Si (001) 2x1 (clean surface), reaction Ge2H6(g) → Ge2H5* + H* (dissociative adsorption) at facing atoms of two dimer rows (bare Si and bare Si), in-plane supercell area of 2.36 nm² by r²SCAN+rVV10 (remark: not checked against measurements) => ΔE_ads of the pre-reaction complex (negative when bound) -0.71 eV
(101) surface of α-cristobalite SiO2 with 4.9 Q³ silanols per nm², reaction O-WF4(OH)* + H2O → O-WF3(OH)2* + HF (co-reactant's ligand exchange; following O-H* + WF6 → O-WF5* + HF and then O-WF5* + H2O → O-WF4(OH)* + HF; the grafted W is bonded to one O of the surface), in-plane supercell area of 1.63 nm² by rev-vdW-DF2//r²SCAN+rVV10 (remark: not checked against measurements) => ΔE_ads of the pre-reaction complex (negative when bound) -0.82 eV, final-state energy with the by-product desorbed, referenced to the isolated reactants 0.28 eV, energy of the separated products relative to the separated reactants for the best site identified 0.23 eV, energy of the adsorbed products relative to the separated reactants, prior to desorption -0.26 eV, energy of desorption of the volatile reaction product 0.54 eV
GaN(10-10) with NH2 on every surface Ga and H on every surface N, one per atom, reaction N-GaMe2* + NH2 → N-GaMe(NH2)* + Me (ligand's substitution by a radical; following N-H* + GaMe3 → N-GaMe2* + CH4; the grafted Ga is bonded to one N and one NH2 of the surface), A = 0.99 nm² per surface cell by rev-vdW-DF2//r²SCAN+rVV10 (remark: not checked against measurements) => adsorption energy of the reactant before it reacts (negative values mean binding) -0.18 eV, energy change on going from the separated reactants to the separated products -0.85 eV, ΔE_rxn from the separated reactants to the adsorbed products, prior to desorption -1.06 eV, desorption energy of the volatile product 0.21 eV
H-terminated Si0.5Ge0.5(100)-(2×1) with one H per dimer atom, etch step (*Ge)2(*GeH)SiH + HCl(g) → (*Ge)(*GeH)SiHCl + *GeH (HCl breaking the Si-Ge back bond), cleavage of the 2.38 Å bond of the Si initially coordinated by H at 1.49 Å and Ge at 2.38, 2.39 and 2.45 Å, cell area 1.22 nm² by HSE06-D3(BJ)//r²SCAN+rVV10 with a ωB97M-V cluster correction (remark: not checked against measurements; one random arrangement of the alloy) => ΔE_ads prior to reaction (< 0 when bound) -0.21 eV, product energy relative to the separated reactants -0.05 eV